First-principles data

According to DFT-PBE, 2H-ScCuO2 (under biaxial strain of -1% in the (0001) plane) has a me* of 1.11 m0.
According to DFT-r2SCAN, orthorhombic TaInO4 (Cmmm) (using the InVO4 cell parameters) has a me* of 0.80 m0.
According to DFT-PBE, hexagonal Mn12Tm2P7 (P-6) has a mean atomic volume of 12.7 Å³/atom.
According to DFT-PBEsol, Mg2SSe (P3m1) (+2% uniaxial strain along [0001], other dimensions held) has a static dielectric constant κ of 7.2.
According to PBE+D3(BJ), In3GaSe2S2 (P3m1) (-3.6% biaxial strain in the (0001) plane, other dimensions held) has a me* of 0.14 m0.
When Mg2Ni (P6222) is measured, the Debye temperature is 420 K (Ni-site Debye temperature only, from gamma-ray scattering, nuclear resonant photon scattering). According to DFT (LDA), Mg2Ni (I4/mcm) has a Debye temperature from elastic wave velocities of 400.2 K.
At the r2SCAN+D3(BJ) level, GaAlAsSb (R3m) (+2% biaxial strain in the (10-10) plane) shows a mean atomic volume of 26.2 Å³/atom.
According to revPBE, CsTiICl2 (P4/mmm) (-2.25% uniaxial strain along [100]) has a mean atomic volume of 33.4 Å³/atom.
At the GFN1-xTB (tight binding) level, trigonal Ti3ZrO8 (P3m1) shows a mean atomic volume of 22.8 Å³/atom.
At the PET-OMat-S (machine-learned potential) level, cubic Hg6Mo (Fm-3m) shows a K0 of 75 GPa.
At the rev-vdW-DF2 level, monoclinic PbSn7O8 (Cm) (remark: doubtful) shows a hole effective mass (harmonic mean over directions) of 1.455 m0.
At the DFT-PBEsol level, MnNbO4 (Cmmm) (remark: not the ground state) shows a mean atomic volume of 11.1 Å³/atom.
At the RPBE level, monoclinic Ti2Cl3I3 (Pm) (remark: doubtful: it includes the strain energy of another functional's geometry) shows an E_f of -1.16 eV per atom.
According to DFT-PBEsol, orthorhombic TaYO4 (Cmmm) has a softest optical mode frequency at q = 0 (negative if unstable) of -97.69 cm-1, an ε∞ (isotropic average) of 4.916 and a polarization-averaged long-wavelength refractive index of 2.217.
At the PET-OMat-S (machine-learned potential) level, Co2NiPt3 (P-3m1) shows a stiffness matrix element C11 of 297.6 GPa, a stiffness matrix element C12 of 177.1 GPa, a stiffness matrix element C13 of 104.7 GPa, a stiffness matrix element C33 of 368.2 GPa and a stiffness matrix element C44 of 0.42 GPa.
According to DFT (LDA), ZrPCl (P3m1) (+0.8% biaxial strain in the (0001) plane) has a computed Eg (direct) of 1.888 eV.
According to DFT-PBEsol, PbVO2Se (P4/mmm) (on the lattice of PbZrO2Se) has a magnetic moment per atom of 0.20 μ_B/atom.
According to DFT-PBE, orthorhombic Zr2PbBaO6 (Pmm2) (remark: doubtful) has a hole effective mass (harmonic mean over directions) of 1.741 m0.
At the DFT-PBE level, trigonal Hg4Mg2S3Te3 (P3m1) (remark: doubtful: it includes the strain energy of another functional's geometry) shows an E_f of -0.50 eV per atom.
According to DFT-PBEsol, Zn2GeSiN4 (Pc) (+1.5% biaxial strain in the (010) plane) has a maximum distance from Zn to its first-shell neighbors of 2.072 Å and a lattice strain perpendicular to the (010) planes of -0.945 %.
According to DFT-PBEsol, TaNbO5 (Pmc21) (-1.2% biaxial strain in the (010) plane) has a maximum distance from Ta to its first-shell neighbors of 2.050 Å and a lattice strain perpendicular to the (010) planes of -0.014 %.
According to DFT-PBEsol, orthorhombic Ni2Fe2N (Cmmm) has a unit-cell edge length a of 5.927 Å, a unit-cell edge length b of 6.171 Å, a mass per unit volume of 8.085 g/cm³ and a mean nearest-neighbour (NN) spacing of 1.878 Å.
At the PBE+D3(BJ) level, monoclinic W3MoTe8 (Pm) shows a unit-cell edge length a of 6.285 Å, a unit-cell edge length b of 3.489 Å, a unit cell dimension c of 13.47 Å, a mass per unit volume of 9.395 g/cm³, a mean nearest-neighbour (NN) spacing of 2.742 Å and a β (conventional cell) of 93.55 deg.
According to PBE0, rhombohedral NbVAg2O6 (R3) has a computed Eg (direct) of 3.678 eV.